Computed values

DFT (PBEsol) run on BrClHTl (space group Cm, #8), (0 1 0)-oriented surface, 7.5 Å thick layer finished: electron affinity = 2.76 eV